Calculated properties

1. zinc-blende GaP in F-43m, O on P's site next to interstitial H, charge 0, atom: P with 4 Ga at 2.33 to 2.35 Å, 3.1 Å from the defect: r²SCAN ΔSCF (remark: such values missed their lab check, which had only other elements; one k-point can split like atoms by about 0.3 eV) P 2p core-level binding energy shift from the defect-free crystal -0.13 eV, initial-state P 2p binding-energy shift with respect to the pristine crystal -0.16 eV, final-state term of the P 2p CLS (referenced to the defect-free bulk) 0.03 eV